When Hf(NMe2)4 on the clean Nb(110) surface (coverage 0.81 per nm², intact) is calculated with rev-vdW-DF2, the d_min(N_ads-Nb_surf) is 2.32 Å.